{"compound": "VWN2Se2", "space_group": "P4/mmm", "system": "+1.5% biaxial strain in the (001) plane", "method": "PBE+D3(BJ)", "calculated band gap [eV]": 0.00}
{"compound": "CoPd3Ge2Si2", "space_group": "Pm, no. 6", "system": "at 6 GPa", "method": "r²SCAN", "a-axis lattice constant [Å]": 5.569, "cell parameter along the b axis [Å]": 3.337, "c-axis lattice parameter [Å]": 6.064, "volumetric mass density [g/cm³]": 8.541, "average nearest-neighbor distance [Å]": 2.376, "shortest Si nearest-neighbour distance [Å]": 2.296}